Within LDA, Al6FeMo (space group C2/m) is found to have a DOS within ~0.2 eV of EF of 0.548 states/eV per atom.
Cd2SSe (space group P3m1) was studied in PET-OMAD-S+D3(BJ) (machine-learned potential), where its cell volume per atom equals 25.6 Å³/atom.